DFT results

| formula | symmetry | theory | result |
|---|---|---|---|
| orthorhombic Au8Sn3Sr3(010) surface | Pnnm, No. 58 | RPBE | energy of hydrogen adsorption with the revised Perdew–Burke–Ernzerhof (RPBE) functional 0.09 eV; energy of sulfur adsorption with the revised Perdew–Burke–Ernzerhof (RPBE) functional -0.97 eV; RPBE adsorption energy difference E_ads(H) − E_ads(S) 1.05 eV |
| monoclinic O6PbTi2 | C2/m, No. 12 | DFT (r2SCAN) | V/N 12.1 A^3/atom |